tetragonal Ti-W-Cu compound Ti2WCu (P4/mmm, #123) was studied in r²SCAN, where its Debye temperature derived from elastic moduli equals 330.3 K. Within PET-OMAD-S (machine-learned potential), orthorhombic B5N3PAs (Imm2, #44) is found to have an E_form of -0.42 eV per atom. trigonal hafnium tin oxide (HfSn2O6) (P-31m, #162) (+2.4% uniaxial strain along [0001]) was studied in r²SCAN+D3(BJ) (remark: without LO-TO splitting), where its highest-frequency Γ mode without LO–TO splitting equals 724 cm⁻¹. trigonal La2SSeH2 (P-3m1, #164) was studied in PBEsol+D3, where its volume equals 17.8 Å³/atom. Within HSE, Si2SSe3 (C2) is found to have a calculated lowest direct bandgap of 3.551 eV. Within r²SCAN+rVV10, tetragonal calcium gold germanide (CaAu2Ge2) (I4/mmm, #139) is found to have a N(E) within ~0.2 eV of EF of 0.281 states/eV per atom. In2GaAlP4 (Cm) was studied in GGA-PBEsol (remark: doubtful), where its static dielectric constant ε0 equals 12.8. Within HSE, tetragonal strontium silver palladium germanide (SrAgPdGe2) (I-4m2, #119) is found to have a calculated Eg of 0.00 eV. Within SevenNet-0+D3(BJ) (machine-learned potential), monoclinic MgCdSeTe (Cc, #9) is found to have an incompressibility of 44 GPa. monoclinic Au-Ag-In compound Au2AgIn (C2/m, #12) was studied in BEEF-vdW, where its N(E) within ~0.2 eV of EF equals 0.337 states/eV per atom, its average vF equals 11.33 10⁵ m/s, its Drude plasma energy ħω_p averaged over directions equals 8.145 eV and its (ρλ)_avg over directions equals 9.239 10⁻¹⁶ Ω m². Pb2Ge7Si3 (P3m1) was studied in HSE, where its N(E) within ~0.4 eV of EF equals 0.097 states/eV per atom. tetragonal indium manganese tin sulfide (In2MnSnS4) (I-42m, #121) was studied in r²SCAN+rVV10, where its volume equals 24.1 Å³/atom. CuSc3As2Te2 (P-4m2) was studied in GGA-PBEsol (remark: doubtful), where its orientationally averaged electronic relative permittivity εr,∞ equals 10.13 and its long-wavelength refractive index n∞ averaged over polarisation directions equals 3.183. Within GGA-PBEsol, tetragonal AlB2N2P (I-4m2, #119) is found to have a calculated Eg of 0.81 eV. CsAuSe3 (C2/c) was studied in HSE, where its calculated lowest direct bandgap equals 1.819 eV. Within PET-OMat-S (machine-learned potential), rhombohedral Mo-Co-Al compound Mo3Co3Al2 (R32, #155) is found to have an elastic modulus C44 of 54.51 GPa, a Voigt-Reuss-Hill Poisson ratio ν_VRH of 0.388, a polycrystalline longitudinal sound velocity of 5.651 km s⁻¹, a vt (polycrystal) of 2.421 km s⁻¹ and a Debye temperature derived from elastic moduli of 342.0 K.